DFT-HSE06 gives the (001) face of orthorhombic Ir2Ni (Pnma, no. 62) (thickness t = 15.8 Å) (remark: doubtful: it includes the strain energy of another functional's geometry) a γ_surf of 2.61 J/m².

SCAN predicts that the (010) face of orthorhombic BaAg2HfSe4 (I222, no. 23) (thickness t = 11.4 Å) (remark: doubtful: it includes the strain energy of another functional's geometry) has a γ_surf of 0.22 J/m².

DFT-HSE06 predicts that the (101) face of tetragonal Au5Zn4Ge (P4/mmm, no. 123) (thickness t = 9.4 Å) (remark: doubtful: it includes the strain energy of another functional's geometry) has a γ_surf of 1.02 J/m².

DFT-PBEsol gives the (010) face of monoclinic ordered Sn0.2Ge0.8Te (Cm, no. 8) (thickness t = 6.3 Å) a γ_surf of 0.45 J/m².

DFT-HSE06 predicts that the (100) surface of NbPt6Ni2 (C2/m) (11.0 Å film) (remark: doubtful: it includes the strain energy of another functional's geometry) has a γ_surf of 1.85 J/m².

PET-OMat-S (machine-learned potential) gives the (110) face of orthorhombic SrAuAg (Pnma, no. 62) (thickness t = 7.9 Å) a γ_surf of 0.64 J/m².

PET-OMAD-S (machine-learned potential) predicts that the (100) face of orthorhombic Y3Cu2 (Cmmm, no. 65) (thickness t = 6.6 Å) has a γ_surf of 1.12 J/m².

DFT (LDA) gives the (10-10) face of rhombohedral CaAg2Ga (R-3m, no. 166) (thickness t = 7.8 Å) (remark: doubtful: it includes the strain energy of another functional's geometry) a γ_surf of 0.96 J/m².

HSE12s predicts that the (110) surface of RuRhAlSi (F-43m) (4.2 Å film) (remark: doubtful: it includes the strain energy of another functional's geometry) has a γ_surf of 2.08 J/m².

PET-OMAD-S (machine-learned potential) gives the (100) face of monoclinic KAgInCl6 (C2, no. 5) (thickness t = 3.5 Å) a γ_surf of 0.12 J/m².

mBEEF gives the (110) surface of Pb3Sn3SeTe5 (P2/m) (3.9 Å film) (remark: doubtful: it includes the strain energy of another functional's geometry) a γ_surf of 0.40 J/m².

r2SCAN+SOC gives the (110) surface of Ti2WAl (Fm-3m) (11.1 Å film) (remark: doubtful: it includes the strain energy of another functional's geometry) a γ_surf of 2.38 J/m².

DFT-HSE06 gives the (11-20) face of rhombohedral ordered Ga0.25Al0.75P0.25Sb0.75 (R3m, no. 160) (thickness t = 6.4 Å) (remark: doubtful: it includes the strain energy of another functional's geometry) a γ_surf of 0.62 J/m².

DFT-r2SCAN gives the (100) face of monoclinic Cs2SnHg2Te4 (C2/m, no. 12) (thickness t = 8.1 Å) a γ_surf of 0.19 J/m².

DFT (LDA) predicts that the (100) face of monoclinic TlNi3O6 (C2/m, no. 12) (thickness t = 9.4 Å) (remark: doubtful: it includes the strain energy of another functional's geometry) has a γ_surf of 1.20 J/m².

HISS predicts that the (10-10) face of trigonal Co5Pd (P-3m1, no. 164) (thickness t = 6.6 Å) (remark: doubtful: it includes the strain energy of another functional's geometry) has a γ_surf of 1.61 J/m².

HISS predicts that the (010) face of orthorhombic ordered Cd0.5Zn0.5S (Pmc2_1, no. 26) (thickness t = 6.9 Å) (remark: doubtful: it includes the strain energy of another functional's geometry) has a γ_surf of 0.44 J/m².

HSEsol predicts that the (110) surface of RhAu4 (I4/m) (13.5 Å film) (remark: doubtful: it includes the strain energy of another functional's geometry) has a γ_surf of 1.48 J/m².

DFT-PBEsol gives the (010) surface of LaY5Bi6 (C2/m) (6.7 Å film) a γ_surf of 1.12 J/m².

DFT-r2SCAN gives the (100) face of tetragonal HfWO4 (P4/nmm, no. 129) (thickness t = 3.5 Å) (remark: doubtful: the cells may differ in a second way, such as a distortion that only some of them made, so their differences needn't come from the stated change) a γ_surf of 1.09 J/m².

DFT-r2SCAN predicts that the (100) face of CrB-type scandium monosilicide (thickness t = 5.9 Å) has a γ_surf of 1.95 J/m².

r2SCAN+rVV10 gives the (110) surface of Ba2CaWO6 (Fm-3m) (11.8 Å film) a γ_surf of 1.25 J/m².

DFT-r2SCAN gives the (11-20) face of trigonal RbHgBiBr6 (P312, no. 149) (thickness t = 14.6 Å) (remark: doubtful: the cells may differ in a second way, such as a distortion that only some of them made, so their differences needn't come from the stated change) a γ_surf of 0.08 J/m².

DFT-PBEsol predicts that the (10-10) face of hexagonal TaWCo4 (P6_3mc, no. 186) (thickness t = 8.1 Å) has a γ_surf of 3.26 J/m².